Simulation summary

At the r²SCAN level, FHLi₂ in Pmc2₁, orthorhombic shows a hydrostatic piezoelectric coefficient of 9.0 pC/N, a least principal strain coefficient in a field along the polar axis of -18.7 pC/N, a largest piezoelectric shear coefficient of 50.9 pC/N and a largest coupling of a shear thickness vibration of 37.0 %.